First-principles data

quartz-type germania, F–Y complex (F_{O}–Y_{Ge}), lowest-energy configuration for each charge state / DFT-r2SCAN (remark: the supercell may bias an open shell's anisotropy; not checked against measurements) / lowest eigenvalue of the elastic dipole tensor in charge state +1, with the Fermi level at the VBM (positive for lattice expansion) -4.8 eV / intermediate principal component of the defect elastic dipole in charge state +1, Fermi energy at the valence-band maximum, positive for a defect that expands the host 2.5 eV / highest elastic dipole principal value for the defect with charge +1, Fermi level at the top of the valence band (expansion positive) 7.6 eV
Pd in the fcc-Cu Σ9(111)/(-1-15)[1-10] asymmetric tilt GB, area per solute atom of 1.00 nm² / DFT-r2SCAN (remark: only its sign was checked against measurements) / free-surface minus interface segregation energy per solute atom (Rice-Wang, negative = embrittling), with the most stable site on either fracture surface 0.01 eV / segregation-induced change in ideal work of fracture per unit area, solute at its most stable site on either fracture surface 0.00 J m-2
reaction SiH3CH3* → CH3* + SiH3* on Si-terminated MnP-type RhSi(011) (axes b < a < c) precovered with 10.1 F per nm², A = 1.58 nm² / r2SCAN+rVV10//rev-vdW-DF2 (remark: the same calculation in rev-vdW-DF2 missed its lab check on clean surfaces' barriers; the layer has a lower arrangement that the search missed; the saddle has no imaginary mode on a rigid slab; the surface itself rearranges; counts from the reactant's rearranged layer; the top may be too high, as its layer is in a higher form than the reactant's; may include a further rebuilding of the surface; it binds differently on the clean surface) / ΔΔE_TS (covered − clean, each vs. gas phase) -0.48 eV
clean wurtzite ZnO(10-10), ordered monolayer of the carboxylic acid C7H5F9O2 (R-COOH → RCOO* + H*, R = 1H,1H,2H,2H-perfluorohexyl, H* on a surface anion) / rev-vdW-DF2 (remark: this kind of calculation missed its lab check) / packing density with the lowest energy per molecule among 1.99, 2.39 and 2.98 1.99 molecules/nm²
indium zinc oxide (amorphous, 5 In per 1 Zn), O atom (neighbours In at 2.08 Å (which has 5 O), Zn at 2.11 Å (4 O), In at 2.20 Å (5 O), In at 2.36 Å (6 O); 2.85 Å from the defect) at an O vacancy (charge 0; the missing O was bonded to 2 In and 1 Zn; nearest metals Zn at 1.7 Å, In at 2.1 Å, In at 2.5 Å, Zn at 2.7 Å and In at 3.0 Å) / LAK on r2SCAN geometries (remark: such values missed their lab check; a learned potential made the glass; it may ionize in a larger cell) / C_Q (e²qQ/h) of ¹⁷O 3.36 MHz / asymmetry parameter η of the electric field gradient tensor 0.65
Ta2Si in I4/mcm, free-standing 1.03 nm thick (100) film, 10 atomic layers, both faces Si-terminated / DFT-r2SCAN / relaxed interlayer distance between layers 1 and 2 from the top 1.050 angstrom / relaxed interlayer distance between layers 2 and 3 from the top 0.998 angstrom / relaxed interlayer distance between layers 3 and 4 from the top 1.037 angstrom
InGaZnO4 with an amorphous structure, Zn atom (neighbours O at 1.96, 2.08 and 2.12 Å; H at 1.62 Å; nearest metal Zn at 2.88 Å; 1.62 Å from the defect) at an O vacancy with one H 4.0 Å away (charge -1; as H on metal; the missing O was bonded to 1 In, 1 Ga and 1 Zn; the metals nearest to the vacant site are Ga at 1.4 Å, In at 1.7 Å, Zn at 2.2 Å, Zn at 3.3 Å and In at 3.5 Å) / DFT-r2SCAN (remark: such values missed their lab check; a learned potential made the glass; metals trap two of the electrons, and in HSE06 such forms are almost never as stable as charge +1) / electric quadrupole interaction constant C_Q(⁶⁷Zn) 21.3 MHz / asymmetry parameter η of the electric field gradient tensor 0.12
SiO2 film on (1-100)-oriented 4H-SiC, Si atom (bonded to 3 O at 1.62 to 1.67 Å and 1 Si at 2.48 Å; 1.4 Å from the defect's centre; 4.4 Å into the amorphous SiO2 from the interface) at an O vacancy (charge 0; 5.4 Å into the amorphous SiO2 from the interface) in a stack / HSE06 ΔSCF (remark: atoms' shifts narrowly missed their lab check; one small model of the interface; the frozen core made Si's shifts 12% too large in test molecules) / Si 2p binding energy shift with respect to the same atom without the defect -0.64 eV
A-lanthana, Ti atom occupying a La lattice site (Ti_{La}), charge 0, spin 1/2, about Cs symmetry, nucleus: La with 7 O at 2.37 to 2.79 Å, 3.95 Å from the atom with the most spin, mean of 2 alike / PBEsol on HSE06 geometries (remark: hardly checked against measurements for such a metal; the isotropic part lacks core polarization) / ¹³⁹La isotropic hyperfine coupling constant -3.88 MHz / ¹³⁹La dipolar hyperfine term A_dip (A∥ = A_iso + 2A_dip) 0.60 MHz
pre-reaction complex of the gas-phase protolysis SiF2(OH)2 + H2O → SiF(OH)3 + HF, 2S+1 = 1 / PBE0-D3(BJ)//ωB97X-D3(BJ) (remark: not checked against measurements) / relative enthalpy ΔH at 298 K (isolated reactants taken as zero) -31.6 kJ/mol
clean GaN(10-10) surface, reaction SiH4(g) → SiH3* + H* (dissociative adsorption; SiH3 goes to the N atom and H to the Ga atom) at two top atoms that face each other across a trough (bare Ga and bare N), surface supercell of 1.32 nm² / ωB97M-V//r2SCAN+rVV10 (remark: not checked against measurements) / ΔE_ads before reaction (negative if bound) -0.49 eV / reaction energy from separated reactants to product -1.93 eV
zinc-blende indium(III) phosphide, N–O complex (N_{P}–O_{P}), charge 0, spin 1/2, about Cs symmetry, nucleus: P with 4 In at 2.55 to 2.63 Å, 2.63 Å from the atom with the most spin, mean of 2 alike / DFT-HSE06 (remark: the isotropic part lacks core polarization) / ³¹P principal hyperfine coupling constant (smallest in magnitude) 152 MHz / intermediate-magnitude principal value of the ³¹P hyperfine tensor 155 MHz / ³¹P A-tensor principal component of greatest magnitude 217 MHz